When Ag<sub>2</sub>Au<sub>2</sub>Zn<sub>7</sub> (Imm2) is calculated with r2SCAN meta-GGA, the mean net atomic charge of Ag from Bader analysis is -0.21 e, the mean net atomic charge of Au from Bader analysis is -0.91 e and the mean net atomic charge of Zn from Bader analysis is 0.32 e.

When C<sub>12</sub>H<sub>11</sub>N<sub>5</sub>O<sub>2</sub>S (P-1) is calculated with r2SCAN+rVV10, the mean net atomic charge of C from Bader analysis is 0.33 e, the mean net atomic charge of H from Bader analysis is 0.13 e, the mean net atomic charge of O from Bader analysis is -1.14 e, the mean net atomic charge of N from Bader analysis is -0.66 e and the mean net atomic charge of S from Bader analysis is 0.13 e.

When LaTe<sub>3</sub> (Cmcm) is calculated with r2SCAN+rVV10, the mean net atomic charge of La from Bader analysis is 1.67 e and the mean net atomic charge of Te from Bader analysis is -0.56 e.

We ran r2SCAN+rVV10 on BaInGe<sub>2</sub>Se<sub>6</sub> (C2/c) and found that its mean net atomic charge of Ba from Bader analysis is 1.49 e, its mean net atomic charge of In from Bader analysis is 1.18 e, its mean net atomic charge of Ge from Bader analysis is 0.92 e and its mean net atomic charge of Se from Bader analysis is -0.75 e.

When CaRh<sub>4</sub>In<sub>6</sub> (I-42m) is calculated with r2SCAN meta-GGA, the mean net atomic charge of Ca from Bader analysis is 1.41 e, the mean net atomic charge of Rh from Bader analysis is -0.91 e and the mean net atomic charge of In from Bader analysis is 0.37 e.

We ran r2SCAN meta-GGA on La2Pd3AuAs4 (P-4m2) and found that its mean net atomic charge of La from Bader analysis is 1.66 e, its mean net atomic charge of Pd from Bader analysis is -0.43 e, its mean net atomic charge of Au from Bader analysis is -0.51 e and its mean net atomic charge of As from Bader analysis is -0.38 e.

We ran r2SCAN+rVV10 on Sn<sub>4</sub>SF<sub>6</sub> (Cmc2<sub>1</sub>) and found that its mean net atomic charge of Sn from Bader analysis is 1.46 e, its mean net atomic charge of S from Bader analysis is -1.03 e and its mean net atomic charge of F from Bader analysis is -0.80 e.

We ran r2SCAN meta-GGA on LaNi<sub>4</sub>Cu (Cmmm) and found that its mean net atomic charge of La from Bader analysis is 1.44 e, its mean net atomic charge of Ni from Bader analysis is -0.31 e and its mean net atomic charge of Cu from Bader analysis is -0.22 e.

We ran r2SCAN meta-GGA on NaCaVO<sub>4</sub> (Cmcm) and found that its mean net atomic charge of Na from Bader analysis is 0.89 e, its mean net atomic charge of Ca from Bader analysis is 1.63 e, its mean net atomic charge of V from Bader analysis is 2.21 e and its mean net atomic charge of O from Bader analysis is -1.18 e.

When LuWO<sub>4</sub> (P2/c) is calculated with r2SCAN+U, the mean net atomic charge of Lu from Bader analysis is 2.27 e, the mean net atomic charge of W from Bader analysis is 2.82 e and the mean net atomic charge of O from Bader analysis is -1.27 e.

We ran r2SCAN meta-GGA on trechmannite AgAsS<sub>2</sub> and found that its mean net atomic charge of Ag from Bader analysis is 0.47 e, its mean net atomic charge of As from Bader analysis is 0.82 e and its mean net atomic charge of S from Bader analysis is -0.65 e.

When Gd6IrCl10 (P-1, No. 2) is calculated with r2SCAN+rVV10, the mean net atomic charge of Gd from Bader analysis is 1.75 e, the mean net atomic charge of Ir from Bader analysis is -2.77 e and the mean net atomic charge of Cl from Bader analysis is -0.78 e.

When Ca<sub>2</sub>LaMn<sub>4</sub>AmO<sub>12</sub> (Pm) is calculated with r2SCAN+U, the mean net atomic charge of Ca from Bader analysis is 1.61 e, the mean net atomic charge of La from Bader analysis is 2.15 e, the mean net atomic charge of Mn from Bader analysis is 1.89 e, the mean net atomic charge of Am from Bader analysis is 2.17 e and the mean net atomic charge of O from Bader analysis is -1.26 e.

When LiRhF<sub>6</sub> (R-3) is calculated with r2SCAN meta-GGA, the mean net atomic charge of Li from Bader analysis is 0.93 e, the mean net atomic charge of Rh from Bader analysis is 2.31 e and the mean net atomic charge of F from Bader analysis is -0.54 e.

When Ba<sub>2</sub>Pd<sub>5</sub>P (I4mm) is calculated with r2SCAN meta-GGA, the mean net atomic charge of Ba from Bader analysis is 1.27 e, the mean net atomic charge of Pd from Bader analysis is -0.45 e and the mean net atomic charge of P from Bader analysis is -0.28 e.

When La3RuN (Pnma) is calculated with r2SCAN meta-GGA, the mean net atomic charge of La from Bader analysis is 1.26 e, the mean net atomic charge of Ru from Bader analysis is -2.00 e and the mean net atomic charge of N from Bader analysis is -1.79 e.